{"formula": "TaAs", "sg": "P63/mmc", "xc": "PW91", "remark": "doubtful: it includes the strain energy of another functional's geometry", "ΔE relative to I41md [meV per atom]": 82.80}
{"formula": "niobium monophosphide", "sg": "P63/mmc, #194", "case": "NiAs-type before relaxation", "xc": "WC", "remark": "doubtful: it includes the strain energy of another functional's geometry", "ΔE relative to I41md [meV per atom]": 54.91}